Simulation summary

## KRuO3 in R-3m
PET-OMat-S (machine-learned potential) results
B0: 61 GPa

## tetragonal FePt₂ in #139, (001) facet, slab thickness = 5.7 Å
LDA results
remark: doubtful: it includes the strain energy of another functional's geometry
specific surface energy: 2.24 J m⁻²